Crystal  Symmetry  Case  Method  Result
PtTe  R-3m  -  rev-vdW-DF2  energy of formation -0.32 eV/atom
Y2PdAl  No. 123  -  DFT-r2SCAN  net moment 0.00 μB/atom
Cu4ZrTe4(001) surface  No. 121  -  DFT-r2SCAN  surface energy 0.46 J/m2
HfTa3C2  P-3m1  -  DFT-r2SCAN  shear modulus 137 GPa; Young's modulus 344 GPa
Ba24CrZr5O36  No. 2  -  DFT-r2SCAN  volume 18.2 Å³/atom
Cr17Cu18Al18  No. 99  without spin polarization  DFT-r2SCAN  energy of formation -0.07 eV/atom
ScZr4N4  I4/m  -  DFT-r2SCAN  elongation of the equilibrium shape 1; flatness of the equilibrium shape 1.03; share of the equilibrium shape on its main form of face 60 %; mean surface energy of the equilibrium shape 1.607 J/m²; formation energy of a 5 nm particle -1.589 eV per atom; sphericity of the equilibrium shape 0.82
CuInSnSe4  I-4  interstitial Cu  the study of a defect (r2SCAN, against HSE06's band edges)  defect's formation energy in mid-gap, under the growth that favours it 0.03 eV; interstitial's formation energy in mid-gap, from its element -0.22 eV